First-principles data

compound & system & theory & remark & BE(Si 2p3/2) relative to the Fermi edge with single-line experimental calibration [eV] \\
\hline
clean Pt(111) & Si atom (in C3H9Si; bonded to 3 C, and to Pt of the surface) of reacted SiMe3Cl (split into C3H9Si (on Pt) and Cl (on Pt)), surface coverage 0.94 nm⁻² & RPBE ΔSCF on r²SCAN+rVV10 geometries & its lab check passed, but had no case like this; other products may be lower & 99.09 \\